We ran DFT-r2SCAN on ZnSc3O (space group P63/m, No. 176) and found that its number of electrons outside the atoms per formula unit is 0.08.